According to PET-OMat-S (machine-learned potential), the (1 0 0) face of orthorhombic Li2VAlO4 in Pmmn, #59 (thickness t = 8.1 Å) has a surface energy of 0.58 J/m^2.